GeN2Na2 in No. 139, under biaxial strain of -1.5% in the (100) plane; HSE06; lowest optical phonon at the zone centre (negative if imaginary) 83.52 cm⁻¹
GeNiO3 in No. 148; MACE-MPA-0 (machine-learned potential); lowest optical phonon at the zone centre (negative if imaginary) 157.5 cm⁻¹